{"formula": "LaPtCu", "sg": "P-6m2", "xc": "r²SCAN", "size of the Cu NMR quadrupolar coupling CQ [MHz]": 38.2, "highest-frequency Cu NQR line [MHz]": 19.1}
{"formula": "C14H14F3NO2", "sg": "P-1", "xc": "r2SCAN+rVV10 shifted to the HSE06 gap", "optical absorption edge at 1 μm⁻¹ (direct transitions only) [eV]": 5.29, "computed onset energy in excess of the band gap Eg [eV]": 0.00, "optical absorption edge at 10 μm⁻¹ (direct transitions only) [eV]": 5.55, "direct optical absorption coefficient α at λ = 589 nm [per μm]": 0.00, "ideal solar cell efficiency η (thickness L = 0.5 μm, direct absorption) [%]": 0.0}